Computed values

When the splitting of C2H5* into CH3* and CH2* on the C54-TiSi2(111) surface with silicon as the outermost layer is calculated with RPBE//rev-vdW-DF2, the barrier height from the adsorbed reactant to the transition state is 2.01 eV.
We ran RPBE//rev-vdW-DF2 on the reaction SiH3SiHSiH3* → SiH3SiH* + SiH3* on Si-terminated hexagonal MoSi2(10-11) (remark: a lower path, on which other bonds change too, may exist; the barrier may be far too high, as the path may not begin at the reactant's lowest pose) and found that its barrier height from the adsorbed reactant to the transition state is 0.46 eV.
When the reaction Zn(C2H5)2Cl* → Zn(C2H5)2* + Cl* on Ru(0001) is calculated with r²SCAN+rVV10//rev-vdW-DF2 (remark: the same calculation in rev-vdW-DF2 missed its lab check; a reactant or product has no intact minimum; further bonds break past the saddle), the barrier height from the adsorbed reactant to the transition state is 0.13 eV.
We ran RPBE//rev-vdW-DF2 on the bond scission of adsorbed CH3CH2C(O)CHCHC that gives CH3CHC(O)CHCHC* and H* on rhodium (211) and found that its barrier height from the adsorbed reactant to the transition state is 0.53 eV.